Computed values

Formula & Symmetry & Case & Functional & Remark & Result \\
\hline
Pd-Pb compound Pd2Pb & No. 194 & ε_biax = -1% in the (0001) plane & DFT (r2SCAN) & - & E(ε) − E(0) 2.945 meV atom⁻¹; avg. in-plane stress (+ = tension) -2.665 GPa \\
Ba2AlNbO6 (barium aluminum niobium oxide) & No. 225 & ε_biax = +1% in the (111) plane & mBEEF & doubtful: the result may have an error that comes from the set-up or the analysis & reciprocal of the direction-averaged inverse hole effective mass 1.387 mₑ \\
Sb8Te3 & No. 166 & - & vdW-DF-cx & doubtful: it includes the strain energy of another functional's geometry & formation energy from the elements -0.06 eV per atom \\
Sr4AsBr5 & C2/m & - & DFT-PBEsol & without LO-TO splitting & highest-frequency Γ mode without LO–TO splitting 163 1/cm \\
LuGa2Al2 & I4/mmm & - & revTPSS & - & V/N 17.2 A^3/atom \\
Li8WSe3O16 & No. 3 & - & hybrid DFT (HSE06) & - & calculated band gap Eg 4.37 eV \\
Cr-Pd-Au compound CrPd6Au2 & No. 12 & - & SOGGA & not the ground state & density of states within about 0.2 eV of the Fermi energy 1.256 states/eV per atom; spin polarisation near the Fermi level 42.74 %; largest single-site spin moment (m_max) 2.937 μB \\
Sn2VSe5Te & No. 156 & - & rev-vdW-DF2 & - & net magnetization 0.14 Bohr magnetons per atom \\
Ru2NiSi2 & P3m1 & - & MACE-MPA-0 (machine-learned potential) & without LO-TO splitting & highest-frequency Γ mode without LO–TO splitting 380 1/cm \\
Ga5P2AsSb2 & No. 119 & ε_biax = -2% in the (001) plane & DFT-PBEsol & - & E(ε) − E(0) 7.039 meV atom⁻¹; avg. in-plane stress (+ = tension) -2.334 GPa \\
Hf4ZrRh & P4/mmm & +0.5% uniaxial strain along [001] & DFT (r2SCAN) & - & power reflection coefficient at 589 nm 49.80 %; refractive index n (λ = 589 nm) 3.057; optical extinction coefficient at a wavelength of 589 nm 2.810; refractive index n (λ = 193 nm) 1.482; optical extinction coefficient at a wavelength of 193 nm 2.173 \\
Sc4Sb3Se & Cmmm & - & PET-OMAD-S (machine-learned potential) & - & GH 40.72 GPa; Young's modulus E in the Hill approximation 102.9 GPa; Poisson's ratio (Hill) 0.264; polycrystalline P-wave velocity 4.773 km s⁻¹; vt (polycrystal) 2.704 km s⁻¹; θD from the mean sound velocity 313.6 K \\
C20H16Br4FeS8Se8 & No. 2 & (010)-plane biaxial strain: -2.4%, cell clamped out of plane & rVV10 & doubtful: the cell isn't fully relaxed & density of states within about 0.4 eV of the Fermi energy 0.122 states/eV per atom; spin polarisation near the Fermi level -41.45 %; largest single-site spin moment (m_max) 3.570 μB; E(ε) − E(0) 2.603 meV atom⁻¹; avg. in-plane stress (+ = tension) -1.237 GPa \\
CaCdPH & No. 186 & - & DFT-PBEsol & - & formation energy from the elements -0.61 eV per atom \\
ordered Hg0.25Zn0.75Se & No. 115 & - & hybrid DFT (HSE06) & - & calculated Eg (direct) 1.467 eV; reciprocal of the direction-averaged inverse hole effective mass 0.256 mₑ \\
Mg2SiGeO6 & No. 1 & - & DFT (r2SCAN) & - & length of lattice vector a 2.888 Å; b 5.839 Å; lattice parameter c 6.636 Å; mass density 3.812 g/cm³; average nearest-neighbor distance ⟨dNN⟩ 1.769 Å; minimum distance from Mg to its nearest neighbors 1.822 Å \\
Ta-Ni-Pt compound TaNiPt & No. 12 & under an applied pressure of 4.5 GPa & DFT (r2SCAN) & - & V/N 14.5 A^3/atom \\
Pu-Cd compound PuCd3 & No. 221 & - & TM & not the ground state & V/N 23.9 A^3/atom \\
Pb2RuTaO6 & P4/mmm & at 15 GPa & TPSS & - & calculated band gap Eg 0.00 eV \\
Ru-Co-Ga compound Ru3Co4Ga & No. 123 & - & MACE-MPA-0 (machine-learned potential) & - & c44 115.2 GPa; Poisson's ratio (Hill) 0.294; polycrystalline P-wave velocity 5.883 km s⁻¹; vt (polycrystal) 3.178 km s⁻¹; θD from the mean sound velocity 455.6 K \\
SnCdSe2 (tin cadmium selenide) & No. 123 & - & DFT (r2SCAN) & - & V/N 25.0 A^3/atom \\
Ta-Ag-Co-Ni compound Ta2AgCo3Ni2 & No. 65 & - & hybrid DFT (HSE06) & - & V/N 12.6 A^3/atom \\
Hf2C (hafnium carbide) & No. 164 & - & hybrid DFT (HSE06) & - & V/N 16.6 A^3/atom \\
NaLiGeTeO6 & R3 & +2% biaxial strain in the (0001) plane & DFT-PBEsol & - & conduction-band effective mass 0.46 mₑ \\
AuAlS2 (gold aluminum sulfide) & No. 84 & - & DFT (LDA) & doubtful: it relaxed to a cell whose proportions differ from the given one's by over 8% & reciprocal of the direction-averaged inverse hole effective mass 0.600 mₑ; GH 11.05 GPa; Young's modulus E in the Hill approximation 29.18 GPa; c11 33.70 GPa; c12 22.65 GPa \\
Pt-Au-Sn compound Pt9AuSn2 & No. 123 & - & PET-OMat-S (machine-learned potential) & - & GH 39.86 GPa; Young's modulus E in the Hill approximation 112.0 GPa; c11 226.3 GPa; c12 182.0 GPa; c13 178.3 GPa; c33 232.8 GPa \\
HfWSi2C4 & No. 156 & P3m1 ordering, 40% unlike pairs & DFT (r2SCAN) & - & V/N 12.4 A^3/atom \\
La2GaAl2Sn & Ama2 & - & DFT-PBEsol & - & V/N 24.8 A^3/atom \\
Zr5B4 & R-3m & - & MACE-MPA-0 (machine-learned potential) & without LO-TO splitting & highest-frequency Γ mode without LO–TO splitting 459 1/cm \\
SnIBr2 & C2/m & - & HSE06+D3 & - & V/N 47.2 A^3/atom \\
Li3NbO4 & I-42m & on the lattice of Li3VO4 & PET-OMat-S (machine-learned potential) & - & c44 47.98 GPa; Poisson's ratio (Hill) 0.326; polycrystalline P-wave velocity 6.122 km s⁻¹; vt (polycrystal) 3.112 km s⁻¹; θD from the mean sound velocity 467.4 K \\
CaAg2S2 (calcium silver sulfide) & No. 141 & - & hybrid DFT (HSE06) & - & calculated Eg (direct) 2.808 eV \\